Computed values

At the r2SCAN+U level, Li3Fe5O8 (C2/m, No. 12) shows a conduction band edge spin splitting of 2.66 eV.
At the r2SCAN+U level, Fe2AlO4 (Imma) shows a conduction band edge spin splitting of 0.00 eV.
At the r2SCAN+rVV10 level, CuFeSiO4 (I-4, No. 82) shows a conduction band edge spin splitting of 0.99 eV.
At the r2SCAN+U level, Li7Fe9O16 (P1, No. 1) shows a conduction band edge spin splitting of 0.05 eV.
At the r2SCAN+rVV10 level, CsCrF3 (P3121, No. 152) shows a conduction band edge spin splitting of 1.80 eV.
According to r2SCAN+rVV10, Cs2CoMnF6 (Fm-3m) has a conduction band edge spin splitting of 2.15 eV.
At the r2SCAN+U level, V2F5 (C2/c, No. 15) shows a conduction band edge spin splitting of 1.56 eV.
According to r2SCAN+rVV10, CrSeI (F-43m) has a conduction band edge spin splitting of 0.81 eV.
According to r2SCAN meta-GGA, MgV2Se4 (I41/amd, No. 141) has a conduction band edge spin splitting of 0.81 eV.
According to r2SCAN+rVV10, Mn5Fe2S8 (I-4m2, No. 119) has a conduction band edge spin splitting of 1.01 eV.
At the r2SCAN meta-GGA level, NaCrSe2 (Fd-3m, No. 227) shows a conduction band edge spin splitting of 0.66 eV.
According to r2SCAN+rVV10, Cs2MnF6 (Fm-3m) has a conduction band edge spin splitting of 0.18 eV.